Compound, Case, Functional, Remark, TS energy vs. isolated neutral passivated site + H2O(g) [eV], Final-state energy relative to the isolated neutral passivated site and gas-phase H2O [eV]
"SiO2 on strained Si0.5Ge0.5(001), lattice-matched in-plane to Si", "Si dangling bond (backed by two Si and one Ge, a centre of the Pb family) near the interface, 0.9 Å into the Si0.5Ge0.5 from interface 1, total charge 0, reaction: Si-H + H2O → Si-OH + H2", DFT-r2SCAN, one path at one site in one model; not checked against measurements, 1.36, -0.49